transition-state theory on optB88-vdW//r2SCAN+rVV10 run on bare Mo(110), reaction [C4H7O]* + Ru(tmm)(CO)3 → [C4H7O]Ru(tmm)(CO)2* + CO (Ru(tmm)(CO)3 = tricarbonyl(trimethylenemethane)ruthenium) at a full inhibitor layer of butanal (bound by butanal → C4H7O* + ½ H2; 5.9 per nm²), less one molecule per cell,, 1.54 nm² cell, gas at 10 Pa (remark: not checked against measurements; from a constrained structure, not a true saddle; the final products' energy is unknown; with estimated vibrations) finished: log10(net TOF / s⁻¹) at 150 °C, without competing reactions = -27.3, log10(net TOF / s⁻¹) at 250 °C, without competing reactions = -22.7, log10(net TOF / s⁻¹) at 350 °C, without competing reactions = -19.5
transition-state theory on optB88-vdW//r2SCAN+rVV10 run on amorphous SiO2 surface with an OH density of 4.1 nm⁻², reaction [CH3O3S]* + Mo(CO)6 → [CH3O3S]Mo(CO)5* + CO at a full inhibitor layer of methanesulfonic acid (bound by MeSO3H + OH* → CH3SO3* + H2O; 3.4 per nm²), 1.45 nm² periodic slab, gas held at 10 Pa (remark: not checked against measurements; one patch of a glass that a learned potential made; the slab has a lower form; with estimated vibrations) finished: log10(net TOF / s⁻¹) at 150 °C, without competing reactions = -9.0, log10(net TOF / s⁻¹) at 250 °C, without competing reactions = -7.2, log10(net TOF / s⁻¹) at 350 °C, without competing reactions = -6.0
transition-state theory on optB88-vdW//r2SCAN+rVV10 run on Si(100) (2×1) reconstructed surface with every dimer atom capped by one H, reaction Si-H* + AsH3 → Si-AsH2* + H2, 1.18 nm² periodic slab, gas held at 10 Pa (remark: r2SCAN+rVV10 missed its lab check on sticking probabilities; with estimated vibrations) finished: log10(net TOF / s⁻¹) at 150 °C, without competing reactions = -18.6, log10(net TOF / s⁻¹) at 250 °C, without competing reactions = -14.7, log10(net TOF / s⁻¹) at 350 °C, without competing reactions = -12.1, log10(net TOF / s⁻¹) at 450 °C, without competing reactions = -10.1
transition-state theory on r2SCAN+rVV10 run on bare Cu(111) slab, reaction [C4H9S]* + HfI4 → I* + [C4H9S]HfI3 at a full inhibitor layer of butanethiol (bound by BuSH → C4H9S* + ½ H2; 6.1 per nm²), less one molecule per cell,, 1.48 nm² periodic slab, gas held at 10 Pa (remark: not checked against measurements; from a constrained structure, not a true saddle; the separated products may be too high; with estimated vibrations) finished: log10(net TOF / s⁻¹) at 150 °C, without competing reactions = -10.2, log10(net TOF / s⁻¹) at 250 °C, without competing reactions = -8.3, log10(net TOF / s⁻¹) at 350 °C, without competing reactions = -7.0
transition-state theory on rev-vdW-DF2//r2SCAN+rVV10 run on bare W(110) slab, reaction MoCl5 → MoCl4* + Cl* at a full inhibitor layer of CF3COOH (bound by CF3COOH → C2OF3* + O* + ½ H2; 3.4 per nm²), 1.48 nm² periodic slab, gas held at 10 Pa (remark: not checked against measurements; from a constrained structure, not a true saddle; the product can fall back, so it assumes a further step that takes 1 s; with estimated vibrations) finished: log10(net TOF / s⁻¹) at 250 °C, without competing reactions = -8.7, log10(net TOF / s⁻¹) at 400 °C, without competing reactions = -9.9, log10(net TOF / s⁻¹) at 550 °C, without competing reactions = -10.6
transition-state theory on rev-vdW-DF2//r2SCAN+rVV10 run on clean (100)-oriented TiN surface, reaction MoO2Cl2 → MoO2Cl* + Cl* at a full inhibitor layer of trichloro(propyl)silane (bound by Si(nPr)Cl3 → SiC3H7Cl2* + Cl*; 1.7 per nm²), less one molecule per cell,, 1.78 nm² periodic slab, gas held at 10 Pa (remark: not checked against measurements; its electronic state is in doubt; the product can fall back, so it assumes a further step that takes 1 s; with estimated vibrations) finished: log10(net TOF / s⁻¹) at 250 °C, without competing reactions = -8.3, log10(net TOF / s⁻¹) at 400 °C, without competing reactions = -6.2, log10(net TOF / s⁻¹) at 550 °C, without competing reactions = -4.9
transition-state theory on HSE06-D3(BJ)//r2SCAN+rVV10 run on a-MoO3 surface (4.1 OH nm⁻²) representing the native oxide of molybdenum, reaction Hf(NMe2)4 → Hf(NMe2)3* + NMe2* (Hf(NMe2)4 = tetrakis(dimethylamido)hafnium) at a full inhibitor layer of (dimethylamino)trimethylsilane (bound by SiMe3(NMe2) + H* → SiC3H9* + C2H7N; 2.7 per nm²), less one molecule per cell,, 1.46 nm² periodic slab, gas held at 10 Pa (remark: not checked against measurements; from a constrained structure, not a true saddle; one patch of a glass that a learned potential made; the product can fall back, so it assumes a further step that takes 1 s; with estimated vibrations) finished: log10(net TOF / s⁻¹) at 150 °C, without competing reactions = -11.1, log10(net TOF / s⁻¹) at 250 °C, without competing reactions = -11.2, log10(net TOF / s⁻¹) at 350 °C, without competing reactions = -11.9
transition-state theory on optB88-vdW//r2SCAN+rVV10 run on amorphous WO3 with 4.1 OH per nm² (a model of tungsten's native oxide), reaction O-H* + hexyne → O-(hexyne·H)* (hexyne = 3-hexyne), 1.46 nm² cell, gas at 10 Pa (remark: r2SCAN+rVV10 missed its lab check on sticking probabilities; one patch of a glass that a learned potential made; the product can fall back, so it assumes a further step that takes 1 s) finished: log10(net TOF / s⁻¹) at 150 °C, without competing reactions = 0.1, log10(net TOF / s⁻¹) at 250 °C, without competing reactions = -0.1, log10(net TOF / s⁻¹) at 350 °C, without competing reactions = -0.7, log10(net TOF / s⁻¹) at 450 °C, without competing reactions = -2.5
transition-state theory on rev-vdW-DF2//r2SCAN+rVV10 run on amorphous HfO2 surface with an OH density of 6.7 nm⁻², reaction [C6H5N]H* + HfCp2Me2 → [C6H5N]Hf(C5H5)2Me* + CH4 (HfCp2Me2 = bis(cyclopentadienyl)dimethylhafnium) at a full inhibitor layer of aniline (bound by aniline + OH* → C6H6N* + H2O; 4.2 per nm²), less one molecule per cell,, 1.19 nm² periodic slab, gas held at 10 Pa (remark: not checked against measurements; one patch of a glass that a learned potential made; with estimated vibrations) finished: log10(net TOF / s⁻¹) at 150 °C, without competing reactions = -17.2, log10(net TOF / s⁻¹) at 250 °C, without competing reactions = -14.5, log10(net TOF / s⁻¹) at 350 °C, without competing reactions = -12.6
transition-state theory on ωB97M-V//r2SCAN+rVV10 run on hydroxylated ZrO2(-111) in the monoclinic phase, with 4.5 bridging OH/nm², reaction O-H* + Ru(EtCp)2 → O-Ru(EtCp)* + EtCpH (Ru(EtCp)2 = bis(ethylcyclopentadienyl)ruthenium) at a full inhibitor layer of trimethoxy(propyl)silane (bound by Si(nPr)(OMe)3 + H* → SiC5H13O2* + CH4O; 2.3 per nm²), 1.33 nm² periodic slab, gas held at 10 Pa (remark: not checked against measurements; from a constrained structure, not a true saddle; the final products' energy is unknown; with estimated vibrations) finished: log10(net TOF / s⁻¹) at 150 °C, without competing reactions = -48.5, log10(net TOF / s⁻¹) at 250 °C, without competing reactions = -39.6, log10(net TOF / s⁻¹) at 350 °C, without competing reactions = -33.5
transition-state theory on r2SCAN+rVV10 run on bare Pt(111) slab, reaction Ru(tmm)(CO)3 → Ru(tmm)(CO)2* + CO* (Ru(tmm)(CO)3 = tricarbonyl(trimethylenemethane)ruthenium) at a full inhibitor layer of bis(dimethylamino)dimethylsilane (bound by SiMe2(NMe2)2 → SiC6H17N2* + ½ H2; 1.2 per nm²), 1.67 nm² periodic slab, gas held at 10 Pa (remark: not checked against measurements; with estimated vibrations) finished: log10(net TOF / s⁻¹) at 150 °C, without competing reactions = 4.2, log10(net TOF / s⁻¹) at 250 °C, without competing reactions = 4.2, log10(net TOF / s⁻¹) at 350 °C, without competing reactions = 4.1
transition-state theory on HSE06-D3(BJ)//r2SCAN+rVV10 run on AlN(0001) surface (3/4 ML NH2 + 1/4 ML NH3 atop Al) bearing N-MoCl4* formed from N-H* and MoCl5 with release of HCl, reaction MoCl4* + H2 → MoHCl3* + HCl, 1.00 nm² periodic slab, gas held at 10 Pa (remark: not checked against measurements; the polar slab has an unscreened field; the precursor's own reaction is doubtful) finished: log10(net TOF / s⁻¹) at 150 °C, without competing reactions = -13.0, log10(net TOF / s⁻¹) at 250 °C, without competing reactions = -9.9, log10(net TOF / s⁻¹) at 350 °C, without competing reactions = -7.8, log10(net TOF / s⁻¹) at 450 °C, without competing reactions = -6.3
transition-state theory on r2SCAN+rVV10 run on bare Ru(0001) slab, reaction HfCpCl3 → C5H4Cl3Hf* + H* (by C-H scission; HfCpCl3 = trichloro(cyclopentadienyl)hafnium) at a full inhibitor layer of bis(dimethylamino)dimethylsilane (bound by SiMe2(NMe2)2 → SiC6H17N2* + ½ H2; 1.9 per nm²), 1.57 nm² periodic slab, gas held at 10 Pa (remark: not checked against measurements; assumes that the H is carried off; the inhibitors move aside, over an unknown barrier; with estimated vibrations) finished: log10(net TOF / s⁻¹) at 150 °C, without competing reactions = -6.7, log10(net TOF / s⁻¹) at 250 °C, without competing reactions = -5.8, log10(net TOF / s⁻¹) at 350 °C, without competing reactions = -5.2
transition-state theory on optB88-vdW//r2SCAN+rVV10 run on bare Co(0001) slab, reaction CoCp2 → C10H9Co* + H* (by C-H scission; CoCp2 = bis(cyclopentadienyl)cobalt), 0.84 nm² periodic slab, gas held at 10 Pa (remark: r2SCAN+rVV10 missed its lab check on sticking probabilities; assumes that the H is carried off; crowded by its periodic images; the adsorbed molecule has a nearly broken bond; with estimated vibrations) finished: log10(net TOF / s⁻¹) at 150 °C, without competing reactions = 4.3, log10(net TOF / s⁻¹) at 250 °C, without competing reactions = 4.2, log10(net TOF / s⁻¹) at 350 °C, without competing reactions = 4.2, log10(net TOF / s⁻¹) at 450 °C, without competing reactions = 4.1
transition-state theory on optB88-vdW//r2SCAN+rVV10 run on a-Si3N4 with 4.3 NH2/nm² and 4.3 NH/nm², reaction [C2H3O2]* + MoO2Cl2 → Cl* + [C2H3O2]MoO2Cl at a full inhibitor layer of acetic acid (bound by AcOH + NH2* → C2H3O2* + NH3; 4.3 per nm²), less one molecule per cell,, 1.16 nm² periodic slab, gas held at 10 Pa (remark: not checked against measurements; from a constrained structure, not a true saddle; its edge-sharing tetrahedra may be unusually reactive; one patch of a glass that a learned potential made; the slab has a lower form; with estimated vibrations) finished: log10(net TOF / s⁻¹) at 250 °C, without competing reactions = -6.0, log10(net TOF / s⁻¹) at 400 °C, without competing reactions = -4.8, log10(net TOF / s⁻¹) at 550 °C, without competing reactions = -4.0
transition-state theory on optB88-vdW//r2SCAN+rVV10 run on amorphous TiO2 surface with an OH density of 4.1 nm⁻², reaction [C5H5N]H* + Hf(NMe2)4 → [C5H5N]Hf(NMe2)3* + HNMe2 (Hf(NMe2)4 = tetrakis(dimethylamido)hafnium) at a full inhibitor layer of pyridine (bound by pyridine + H* → C5H6N*; 1.4 per nm²), less one molecule per cell,, 1.46 nm² periodic slab, gas held at 10 Pa (remark: not checked against measurements; a higher saddle may lie on the way; a product has no bond to the surface, and might desorb; from a constrained structure, not a true saddle; one patch of a glass that a learned potential made; with estimated vibrations) finished: log10(net TOF / s⁻¹) at 150 °C, without competing reactions = -0.7, log10(net TOF / s⁻¹) at 250 °C, without competing reactions = 2.3, log10(net TOF / s⁻¹) at 350 °C, without competing reactions = 2.8
transition-state theory on rev-vdW-DF2//r2SCAN+rVV10 run on clean C54-TiSi2(001), reaction MoCl5 → MoCl3* + Cl* + Cl* (in which further bonds part too), 1.57 nm² periodic slab, gas held at 10 Pa (remark: this method missed its lab check on sticking probabilities; other bonds change too; the slab has a lower form) finished: log10(net TOF / s⁻¹) at 150 °C, without competing reactions = 4.2, log10(net TOF / s⁻¹) at 250 °C, without competing reactions = 4.1, log10(net TOF / s⁻¹) at 350 °C, without competing reactions = 3.9, log10(net TOF / s⁻¹) at 450 °C, without competing reactions = 3.7
transition-state theory on rev-vdW-DF2//r2SCAN+rVV10 run on amorphous Si2N2O slab bearing NH2 (1.7 nm⁻²), OH (3.4 nm⁻²) and NH (3.4 nm⁻²), reaction O-H* + HfCl4 → O-HfCl3* + HCl at a full inhibitor layer of (dimethylamino)trimethylsilane (bound by SiMe3(NMe2) + H* → SiC3H9* + C2H7N; 2.5 per nm²), 1.18 nm² periodic slab, gas held at 10 Pa (remark: not checked against measurements; from a constrained structure, not a true saddle; its edge-sharing tetrahedra may be unusually reactive; one patch of a glass that a learned potential made; the slab has a lower form; with estimated vibrations) finished: log10(net TOF / s⁻¹) at 150 °C, without competing reactions = -24.6, log10(net TOF / s⁻¹) at 250 °C, without competing reactions = -20.2, log10(net TOF / s⁻¹) at 350 °C, without competing reactions = -17.2
transition-state theory on rev-vdW-DF2//r2SCAN+rVV10 run on amorphous Al2O3 with 7.2 OH per nm², reaction Hf(NEtMe)4 → Hf(NEtMe)3* + NEtMe* (Hf(NEtMe)4 = tetrakis(ethylmethylamido)hafnium), 2.22 nm² cell, gas at 10 Pa (remark: this method missed its lab check on sticking probabilities; includes a surface proton's move; one patch of a glass that a learned potential made; the product can fall back, so it assumes a further step that takes 1 s; the slab has a lower form; with estimated vibrations) finished: log10(net TOF / s⁻¹) at 150 °C, without competing reactions = -4.6, log10(net TOF / s⁻¹) at 250 °C, without competing reactions = -7.1, log10(net TOF / s⁻¹) at 350 °C, without competing reactions = -8.8, log10(net TOF / s⁻¹) at 450 °C, without competing reactions = -10.1
transition-state theory on optB88-vdW//r2SCAN+rVV10 run on OH-covered Cu2O(100) (5.6 bridging OH per nm²), a model for native Cu oxide, reaction Hf(NMe2)4 → Hf(NMe2)3* + NMe2* (Hf(NMe2)4 = tetrakis(dimethylamido)hafnium) at a full inhibitor layer of aniline (bound by aniline + OH* → C6H6N* + H2O; 4.2 per nm²), 1.43 nm² periodic slab, gas held at 10 Pa (remark: not checked against measurements; from a constrained structure, not a true saddle; the final products' energy is unknown; with estimated vibrations) finished: log10(net TOF / s⁻¹) at 150 °C, without competing reactions = -61.8, log10(net TOF / s⁻¹) at 250 °C, without competing reactions = -51.0, log10(net TOF / s⁻¹) at 350 °C, without competing reactions = -43.7